formula  space group  case  method  remark  result  experiment
SiO<sub>2</sub>  P6<sub>3</sub>22  -0.8% uniaxial strain along [11-20]  r2SCAN meta-GGA  -  lowest photon energy hν with α ≥ 10 μm⁻¹ 8.512 eV; reflectivity at 589 nm 3.367 %; RI at 589 nm 1.450; absorption index k at 589 nm 0.000; RI at 193 nm 1.560; absorption index k at 193 nm 0.000  unstrained SiO2 (quartz, P3121): refractive index = 1.544 (at 589 nm, birefringent)
Ba3Lu2O6  I4/mmm  -  HSE06 hybrid DFT  -  lowest photon energy hν with α ≥ 10 μm⁻¹ 5.245 eV; reflectivity at 589 nm 10.64 %; RI at 589 nm 1.968; absorption index k at 589 nm 0.000; RI at 193 nm 2.521; absorption index k at 193 nm 0.401  -
CsIF6  R-3  -  DFT (PBEsol)  -  lowest photon energy hν with α ≥ 10 μm⁻¹ 4.059 eV; reflectivity at 589 nm 8.191 %; RI at 589 nm 1.802; absorption index k at 589 nm 0.000; RI at 193 nm 1.847  -
chalcopyrite AgInSe<sub>2</sub>  -  +0.8% uniaxial strain along [001]  B1WC  -  lowest photon energy hν with α ≥ 10 μm⁻¹ 2.207 eV; reflectivity at 589 nm 24.67 %; RI at 589 nm 2.908; absorption index k at 589 nm 0.412; RI at 193 nm 2.343; absorption index k at 193 nm 1.487  unstrained AgInSe2 (chalcopyrite, I-42d): refractive index = 2.62 (at 10600 nm)
BaSrO<sub>4</sub>  C2/m  -  r2SCAN meta-GGA  -  lowest photon energy hν with α ≥ 10 μm⁻¹ 4.735 eV; reflectivity at 589 nm 9.485 %; RI at 589 nm 1.890; absorption index k at 589 nm 0.000; RI at 193 nm 2.119; absorption index k at 193 nm 0.242  -
In<sub>5</sub>As<sub>3</sub>S<sub>3</sub>  Pmm2  -  B1WC  -  lowest photon energy hν with α ≥ 10 μm⁻¹ 2.622 eV; reflectivity at 589 nm 26.18 %; RI at 589 nm 3.065; absorption index k at 589 nm 0.290; RI at 193 nm 1.797; absorption index k at 193 nm 2.097  -
Li<sub>3</sub>BiSe<sub>4</sub>  I-42m  -  HSE06 hybrid DFT  -  lowest photon energy hν with α ≥ 10 μm⁻¹ 1.712 eV; reflectivity at 589 nm 30.41 %; RI at 589 nm 2.660; absorption index k at 589 nm 1.376; RI at 193 nm 1.726; absorption index k at 193 nm 1.081  -
Sr2CrTaO6  P4/mcc  -  HSE06 hybrid DFT  not the ground state  lowest photon energy hν with α ≥ 10 μm⁻¹ 4.758 eV; reflectivity at 589 nm 12.92 %; RI at 589 nm 2.122; absorption index k at 589 nm 0.000; RI at 193 nm 2.494; absorption index k at 193 nm 0.652  -
As<sub>2</sub>TeO<sub>6</sub>  Aea2  -  r2SCAN meta-GGA  -  lowest photon energy hν with α ≥ 10 μm⁻¹ 3.618 eV; reflectivity at 589 nm 13.41 %; RI at 589 nm 2.152; absorption index k at 589 nm 0.078; RI at 193 nm 2.132; absorption index k at 193 nm 0.848  -
SrLa<sub>2</sub>PbO<sub>6</sub>  R-3  -  r2SCAN meta-GGA  -  lowest photon energy hν with α ≥ 10 μm⁻¹ 3.579 eV; reflectivity at 589 nm 13.57 %; RI at 589 nm 2.167; absorption index k at 589 nm 0.000; RI at 193 nm 2.385; absorption index k at 193 nm 1.571  -
Ca<sub>2</sub>OsBiO<sub>6</sub>  R-3  -3% biaxial strain in the (0001) plane  HSE06 hybrid DFT  -  lowest photon energy hν with α ≥ 10 μm⁻¹ 2.485 eV; reflectivity at 589 nm 21.51 %; RI at 589 nm 2.711; absorption index k at 589 nm 0.209; RI at 193 nm 2.103; absorption index k at 193 nm 0.813  -
MgTe  P6<sub>3</sub>/mmc  at 4 GPa  vdW-DF2  -  lowest photon energy hν with α ≥ 10 μm⁻¹ 2.961 eV; reflectivity at 589 nm 24.10 %; RI at 589 nm 2.927; absorption index k at 589 nm 0.068; RI at 193 nm 1.368; absorption index k at 193 nm 2.348  -
Zn<sub>3</sub>HgSe<sub>2</sub>Te<sub>2</sub>  Amm2  -  GAM  -  lowest photon energy hν with α ≥ 10 μm⁻¹ 2.081 eV; reflectivity at 589 nm 31.36 %; RI at 589 nm 3.467; absorption index k at 589 nm 0.498; RI at 193 nm 1.827; absorption index k at 193 nm 2.202  -
Rb2ZrClBr5  I4mm  -  HSE06 hybrid DFT  -  lowest photon energy hν with α ≥ 10 μm⁻¹ 4.287 eV; reflectivity at 589 nm 9.008 %; RI at 589 nm 1.858; absorption index k at 589 nm 0.000; RI at 193 nm 2.053; absorption index k at 193 nm 0.191  -
HgCd<sub>7</sub>S<sub>6</sub>Se<sub>2</sub>  P3m1  -  SOGGA11-X  -  lowest photon energy hν with α ≥ 10 μm⁻¹ 3.919 eV; reflectivity at 589 nm 14.29 %; RI at 589 nm 2.216; absorption index k at 589 nm 0.000; RI at 193 nm 2.587; absorption index k at 193 nm 0.892  -
B20 RuGe  -  +0.75% uniaxial strain along [001]  DFT (PBEsol)  -  lowest photon energy hν with α ≥ 10 μm⁻¹ 0.314 eV; reflectivity at 589 nm 53.13 %; RI at 589 nm 4.316; absorption index k at 589 nm 2.929; RI at 193 nm 2.358; absorption index k at 193 nm 2.913  -